formula; symmetry; case; theory; remark; result
LaTaO4; P-4m2; on the lattice of YTaO4; GGA-PBEsol; -; "mean distance to the closest neighbouring atom 2.147 angstrom; average distance from the La site to its 4 nearest neighbors 2.329 angstrom"
TaWTe4; P-6m2; -; rev-vdW-DF2; -; atomic volume 26.2 Å³/atom
ZrMoTi2Si4; Pmm2; -; GGA-PBE; -; formation energy -0.42 eV per atom
GdAg3B; Pm-3m; on the lattice of GdRh3B; GGA-PBEsol; doubtful; "mean density of states in a window of roughly ±0.2 eV centred on EF 0.555 states/eV per atom; spin polarization near the Fermi level -18.63 %"
trigonal CrNiSe₂; P-3m1; -; GGA-PBEsol; -; atomic volume 15.5 Å³/atom
tetragonal CoNi₂Si₆; I4/mmm; -; PET-OMat-S (machine-learned potential); -; atomic volume 13.0 Å³/atom
orthorhombic PbAl₂HfO₆; Imm2; -; GGA-PBE; -; calculated smallest direct gap 3.417 eV
orthorhombic ordered Ta₀.₇₅Nb₀.₂₅C; Cmmm; -2% uniaxial strain along [010]; GGA-PBEsol; -; calculated band gap 0.00 eV